{"compound": "amorphous SiO2 with 4.1 OH groups/nm²", "system": "C atom (in C2H8NOSi; bonded to 3 H and N; one of 2 alike) of the adsorbed product of the step O-SiH(NMe2)2* + H2O → O-SiH(NMe2)(OH)* + HNMe2 (earlier: SiH(NMe2)3 binds at O-H and loses NMe2 as HNMe2), adsorbed at an areal density of 0.69/nm²", "method": "r2SCAN ΔSCF on r2SCAN+rVV10 geometries", "remark": "not checked against measurements; one small patch, and a learned potential made the glass; the surface is metastable, as it has a lower form; the product may have lower forms", "C 1s binding energy shift with respect to C bound to 3 H and one N in gaseous tris(dimethylamino)silane [eV]": 0.22, "initial-state C 1s CLS (ref.: C bonded to 3 H and N in gas-phase TDMAS, SiH(NMe2)3) [eV]": 0.65, "final-state (screening) part of the C 1s shift (relative to C bonded to 3 H and N in gaseous SiH(NMe2)3) [eV]": -0.43}
{"compound": "adsorbate-free Mo(110)", "system": "C atom (bonded to 2 H and C, and to 2 Mo of the surface) of intact adsorbed C2H4, adsorbed at an areal density of 0.89/nm²", "method": "r2SCAN ΔSCF on r2SCAN+rVV10 geometries", "remark": "not checked against measurements; at best metastable, as a reacted form is lower", "C 1s core-level shift relative to C bonded to 2 H and one C in gas-phase C2H4 after adding the work function of the adsorbate-free surface [eV]": -2.25, "C 1s BE shift due to initial-state effects (reference: C attached to 2 H and one other C in an isolated C2H4 molecule, after addition of the work function of the surface without adsorbate) [eV]": 1.33, "final-state contribution to the C 1s core-level shift relative to C bonded to 2 H and C in gas-phase C2H4 after adding the work function of the adsorbate-free surface [eV]": -3.58}
{"compound": "pristine p(2×2)-reconstructed Si(100) with buckled dimers", "system": "C atom (bonded to O, and to Si of the surface) of intact adsorbed CO, adsorbed at an areal density of 0.85/nm²", "method": "r2SCAN ΔSCF on r2SCAN+rVV10 geometries", "remark": "not checked against measurements; less sure, as electrons probably drifted into a level that the hole pulls down", "C 1s core-electron binding energy shift (ΔCEBE) relative to C bound to O in an isolated CO molecule [eV]": -4.54, "C 1s BE shift due to final-state effects, referenced to C bound to O in CO vapor [eV]": -6.26}
{"compound": "O(2×2)/Ru(0001) surface with hcp-site O at 1/4 ML coverage", "system": "C atom (bonded to H and 2 C; one of 4 alike) of intact adsorbed benzotriazole, adsorbed at an areal density of 0.99/nm²", "method": "PBEsol ΔSCF on r2SCAN+rVV10 geometries", "remark": "not checked against measurements", "core-level C 1s binding-energy shift (relative to C bonded to H and 2 C in gaseous benzotriazole, 1.38 and 1.40 Å from its heavy neighbours, after adding the adsorbate-free surface's work function) [eV]": -1.32}
{"compound": "clean GaN(10-10) surface", "system": "C atom (in CH3; bonded to 3 H, and to N of the surface) of reacted InMe3 (split into CH3In (on Ga and N), CH3 (on N) and CH3 (on Ga)), adsorbed at an areal density of 1.01/nm²", "method": "HSE06 ΔSCF on r2SCAN+rVV10 geometries", "remark": "not checked against measurements; other products may be lower", "C 1s core-level shift (CLS) referenced to C with 3 H and one In as bonded neighbors in the free TMIn molecule [eV]": 1.34}
{"compound": "(0001)-oriented β-Si3N4 with surface concentrations of 6.0 × 10¹⁴ NH2/cm² and 6.0 × 10¹⁴ NH/cm²", "system": "C atom (bonded to 3 H and N; one of 6 alike) of intact adsorbed Al(NMe2)3, adsorbed at an areal density of 0.67/nm²", "method": "r2SCAN ΔSCF on r2SCAN+rVV10 geometries", "remark": "not checked against measurements", "E_b(C 1s) − E_b(1s of C bonded to 3 H and N in gaseous Al(NMe2)3) [eV]": -2.06, "initial-state part of the C 1s shift (relative to C bonded to 3 H and N in gaseous Al(NMe2)3) [eV]": -1.14, "final-state (screening) part of the C 1s shift (relative to C bonded to 3 H and N in gaseous Al(NMe2)3) [eV]": -0.92}
{"compound": "hydroxylated (-111) surface of monoclinic HfO2 with 2.3 terminal and 2.3 bridging OH groups per nm²", "system": "C atom (bonded to 3 H and C) of intact adsorbed BuNH2, adsorbed at an areal density of 0.76/nm²", "method": "PBEsol ΔSCF on r2SCAN+rVV10 geometries", "remark": "not checked against measurements", "core-level C 1s binding-energy shift (relative to C bonded to 3 H and C in gaseous BuNH2) [eV]": -0.49}
{"compound": "amorphous Al2O3 with 7.2 OH per nm²", "system": "C atom (bonded to H and 2 C; one of 4 alike) of intact adsorbed benzotriazole, coverage 0.90 per nm²", "method": "r2SCAN ΔSCF on r2SCAN+rVV10 geometries", "remark": "not checked against measurements; one small patch, and a learned potential made the glass; the surface is metastable, as it has a lower form", "core-level C 1s binding-energy shift (relative to C bonded to H and 2 C in gaseous benzotriazole, 1.38 and 1.40 Å from its heavy neighbours) [eV]": 0.02, "initial-state part of the C 1s shift (relative to C bonded to H and 2 C in gaseous benzotriazole, 1.38 and 1.40 Å from its heavy neighbours) [eV]": 0.82, "final-state (screening) part of the C 1s shift (relative to C bonded to H and 2 C in gaseous benzotriazole, 1.38 and 1.40 Å from its heavy neighbours) [eV]": -0.80}
{"compound": "TiSi2(001) (Strukturbericht C54, clean surface)", "system": "C atom (in C4F5; bonded to F and 2 C) of reacted octafluorocyclobutane (split into F (on Ti), C4F5 (on Ti) and 2 × F (on Si and Ti)), adsorbed at an areal density of 0.64/nm²", "method": "PBEsol ΔSCF on r2SCAN+rVV10 geometries", "remark": "not checked against measurements; the thin slab distorts; the surface is metastable, as it has a lower form; other products may be lower", "core-level C 1s binding-energy shift (relative to C bonded to 2 F and 2 C in gaseous C4F8, after adding the adsorbate-free surface's work function) [eV]": -7.16}